Na₂H₆N₄C₄O₅F (Cm, monoclinic), two dopants in close proximity | r²SCAN (remark: doubtful: it includes the strain energy of another functional's geometry) | defect pairing energy (negative when pairing is favourable): -1.272 eV
BeZn3HgTe5 (P1) | HSE06 | ΔE_f: -0.51 eV/atom
Cr (Pm-3n), Cu substituting for Cr (12-fold site), 1 in 32 | PBEsol | density of states within about 0.4 eV of the Fermi energy: 0.870 states/eV per atom
ordered Zr₀.₂₅Ti₀.₇₅Te₂ (R-3m, rhombohedral), 2D form, 2 layers thick | rVV10 (remark: doubtful) | density of states within about 0.2 eV of the Fermi energy: 0.377 states/eV per atom
TiNbAl6 (C2/m) | PBEsol | V/N: 15.6 Å³/atom
Na₂PtTe₂ (Cmc2₁, orthorhombic), iodine at the tellurium position (5-fold site), 1 out of 12 | PBEsol | energy of substitution: 0.39 eV
TaIrAl₂ (P4/mmm, tetragonal), lead at the aluminum position, 1 out of 16 | r²SCAN | density of states within about 0.4 eV of the Fermi energy: 0.269 states/eV per atom
V₂MoO₆ (P4₂/mnm, tetragonal), (001) slab, 4.1-Å-thick slab | PBEsol | surface energy: 1.48 J m⁻²
Li₂SiO₃ (lithium metasilicate) (Cmc2₁, orthorhombic), aluminum at the silicon position, 1 out of 6 | PBEsol | total magnetic moment per cell: 1 μ_B | maximum spin magnetic moment on a single atom: 0.227 μ_B
Cd₇Se₅Te₂ (R3m, rhombohedral), neutral cadmium-on-tellurium antisite defect (site 2 of 2), relative to the pure elements, supercell of 42 atoms | r²SCAN+D3(BJ) | E_f: 2.85 eV
GeTe (germanium monotelluride), 2D form | LDA (remark: doubtful) | ionization energy: 5.64 eV
Sc3VO7 (C2221), Mo substituting for V, 1 in 4 | r²SCAN | lattice parameter a: 7.147 angstrom | b: 9.834 angstrom | unit-cell parameter c: 6.933 angstrom | doped-site bond distance d_avg, averaged over the 6 nearest neighbours: 1.893 angstrom | relative change in volume per atom: 1.440 %
Re4FeSi3 (I4/mcm) | r²SCAN+SOC | total magnetic moment per atom: 0.26 μ_B/atom
SrYCuSe₃ (P2₁/m, monoclinic) | PET-OMat-S (machine-learned potential) | B_0: 47 GPa
ordered Mg₀.₅Zn₀.₅SnAs₂ (I-4, tetragonal), sulfur at the arsenic position, 1 out of 16 | LDA (remark: doubtful: it includes the strain energy of another functional's geometry) | energy of substitution: -0.44 eV
IrCo₆Pt (P-6m2, hexagonal), neutral cobalt vacancy (site 1 of 2), relative to the pure elements, supercell of 24 atoms | r²SCAN | E_f: 1.73 eV
TlI₃ (thallium(I) triiodide) (Pnma, orthorhombic), (010) slab, 12.4-Å-thick slab | r²SCAN | surface energy: 0.07 J m⁻²
Ta2PtAl3 (R-3m), neutral Pt-on-Al antisite, 24-atom cell | rev-vdW-DF2 | density of states within about 0.4 eV of the Fermi energy: 0.550 states/eV per atom
Li2BaAs2 (I4/mmm), (100) surface, 9.0 Å film | HSE03 | ionization energy: 2.89 eV
Ir₄Bi₃AsS₄ (R3, rhombohedral) | PET-OMAD-S (machine-learned potential) | B_0: 148 GPa
V4N3 (I4/mmm), (100) surface, 8.1 Å film | HISS | computed E_g: 0.00 eV
MnFe4Pt4Ni (P4mm), Ru substituting for Fe (site 2 of 4), 12.5% Ru | r²SCAN+rVV10 (remark: not the ground state) | density of states within about 0.4 eV of the Fermi energy: 0.644 states/eV per atom | spin polarization P close to the Fermi level: -32.69 % | total magnetic moment per cell: 34.2 μ_B | maximum spin magnetic moment on a single atom: 3.845 μ_B
AgCu₄Al₃ (P3m1, trigonal) | EAM (force field) | V/N: 14.6 Å³/atom
Ni₂MnFe (C2, monoclinic) | SevenNet-0 (machine-learned potential) | ΔE_f: 0.03 eV/atom